AlGa2BP4 (Pm) was studied in DFT (PBE), where its GaBP2–GaAlP2 mixing energy (Pmc21 endmembers as reference) equals 64.18 meV atom⁻¹.